DFT results

CH₃C(CH₃)N on Al-terminated Al₃Ta(110) by RPBE//rev-vdW-DF2 (remark: the same calculation in rev-vdW-DF2 missed its lab check) => formation energy referenced to gas-phase CH₄, NH₃ and H₂ 2.61 eV
cubic Laves phase Al₂La (#227) by RPBE (remark: not checked against measurements) => λ_ep 0.705, transport electron-phonon coupling constant λ_tr 0.683, logarithmically averaged phonon energy ħω_log 14.8 meV
La₄Si₄I₃ (#12), crystal structure from r²SCAN, cell edges b, c, a in order of increasing length by PBEsol + Boltzmann transport with a constant relaxation time (remark: the same calculation in r2SCAN missed its lab check on Hall coefficients for a constant mean free path; without dispersion, so weakly bound layers or chains may lie too far apart; may not be converged; so anisotropic that a polycrystal's value can lie far from the mean) => orientationally averaged weak-field ordinary Hall coefficient at 295 K -5.68 ×10⁻¹⁰ m³/C
Ba₂TiO₄ (Ruddlesden-Popper), I4/mmm phase, (001) film, biaxial strain of -2% by r2SCAN+rVV10 (remark: not checked against measurements) => O contribution to the valence band maximum 0.94, Ba contribution to the valence band maximum 0.06, normalised weight w_Ti at the conduction band edge 0.97
initially bare Cu(110), then modified (added Cl: 1.4 per nm²), recoil ejection of CuCl from the surface, kick along the outward normal to the group CuCl as a whole with ligands that it shared with its neighbours, which has 7 Cu-Cu and 1 Cl-Cu bonds to the surface and whose Cu lies 1.83 Å below the highest atom, 0.72 nm² cell at 0 K, one trajectory after a recoil of 4.452 eV by r2SCAN molecular dynamics => Δz(CuCl, t = 20.61 fs) 0.590 angstrom, Δz(CuCl, t = 37.28 fs) 1.01 angstrom, Δz(CuCl, t = 63.94 fs) 1.57 angstrom, Δz(CuCl, t = 90.71 fs) 2.03 angstrom, Δz(CuCl, t = 130.9 fs) 2.55 angstrom, Δz(CuCl, t = 184.48 fs) 3.03 angstrom
m-HfO₂, point defect Cuᵢ, defect charge of -1 by r2SCAN (remark: such values missed their lab check) => ΔE_B(O 1s) w.r.t. perfect bulk (initial-state approx., 1 atom, 2.9 Å from defect center) -0.50 eV, ΔE_B(O 1s) w.r.t. perfect bulk (initial-state approx., 1 atom, 3.0 Å from defect center) -0.14 eV, ΔE_B(O 1s) w.r.t. perfect bulk (initial-state approx., 1 atom, 3.2 Å from defect center) -0.12 eV, ΔE_B(O 1s) w.r.t. perfect bulk (initial-state approx., 1 atom, 4.3 Å from defect center) -0.44 eV
(001)-oriented CuCl₂ surface, reaction Cu* + 2 Cl* + N2H4(g) → Cu vacancy + CuCl2(N2H4)(g) at a top Cu atom (originally bonded to 4 Cl), 1.67 nm² supercell by r2SCAN+rVV10 (remark: not checked against measurements; a lower magnetic state may exist) => overall reaction energy per atom removed 2.04 eV
otherwise clean 2×1-reconstructed Si(001) with the first atom's dimer partner replaced by one Sn atom, reaction H* + H* → H2(g) (recombinative desorption) at neighbouring atoms of two dimers in one row (Si-H and Si-H), 2.36 nm² supercell by r2SCAN+rVV10 => transition-state interatomic distance of the H–H bond made in the reaction 0.90 angstrom, R(Si-H) in the transition-state geometry, shorter of the two bonds broken 1.93 angstrom, TS bond length of the longer of the two Si–H bonds that are cleaved 2.02 angstrom, lower bound on the imaginary vibrational wavenumber of the transition state 321 cm-1
bare Ru(0001), reaction C5H7O2* + H2 → Hacac + H* at a full inhibitor layer of acetylacetone (enol) (bound by Hacac → C5H7O2* + ½ H2; 2.5 per nm²), 1.57 nm² cell, gas at 10 Pa by transition-state theory on rev-vdW-DF2//r2SCAN+rVV10 (remark: r2SCAN+rVV10 missed its lab check on layers' densities and losses; the adsorbed molecule has a nearly broken bond; with estimated vibrations) => log k (base 10, k in s⁻¹) for the surface reaction from the adsorbed state at 250 °C 9.8
the gas-phase ion-pair formation e⁻ + HfOCl → HfCl⁺ + O⁻ + e⁻ by r2SCAN-D4//ωB97X-D3(BJ) (remark: not checked against measurements) => thermochemical threshold at 0 K 13.23 eV
gas-phase dissociative ionization e⁻ + MoO2Cl2(SMe2) → MoO2Cl2⁺ + Me2S + 2 e⁻ by PBE0-D3(BJ)//ωB97X-D3(BJ) (remark: not checked against measurements) => thermochemical threshold at 0 K 12.10 eV
Langmuir–Hinshelwood step NH₃* + I* → NH₂* + HI* on the Al-terminated (110) face of γ-TiAl by rev-vdW-DF2 (remark: not checked against measurements) => Δ_rE for separately adsorbed species 1.04 eV
N on O's site in a stack of amorphous SiO₂ between Pt(111) electrodes, 1.3 Å from the terminating plane of the electrode at interface 1, local bonding 2 Pt + 1 Si, density per area 9.9×10¹³ cm⁻² by HSE06 (remark: one site in one model; its own relaxation would lower it; run without spin; not checked against measurements) => formation energy at the metal gate Fermi level, chemical potentials from N₂ and O₂ molecules 1.81 eV
pair of neutral Nb and Lu atoms in vacuum, lowest state found, E(AB) − E(A) − E(B) by scalar-relativistic MP2 (remark: not checked against measurements; less sure, as one determinant describes the pair poorly) => E_int at R = 1.8 Å 1.404 eV, E_int at R = 2.2 Å -1.222 eV
180° domain wall on the (010) plane of Pca2_1 Hf₀.₅Zr₀.₅O₂, with the tetragonal pattern kept and the polar layers in register, cations ordered in planes that alternate along c, at -3% biaxial strain across the polar axis by r2SCAN+rVV10 (remark: not checked against measurements) => computed electronic band gap (of a single domain, on the supercell's k-mesh) 4.5 eV, computed electronic band gap (with the walls, on the supercell's k-mesh) 4.4 eV, valence-band edge shift with respect to the single domain 0.14 eV, change in conduction band minimum from the single-domain value 0.01 eV
MoP (#187), freestanding [101̄0]-oriented nanowire, 0.44 nm in diameter,, wire stoichiometry Mo₃P₃, 6 atoms in the 1D unit cell by r2SCAN (remark: partly reconstructed from the ideal cut; magnetic here, unlike the bulk, perhaps spuriously; another spin state competes) => max. site magnetic moment 0.49 μ_B, min. on-site moment μ_min (negative if antiparallel to μ_max) -0.06 μ_B, signed sum of atomic magnetic moments in the 6-atom cell 0.79 μ_B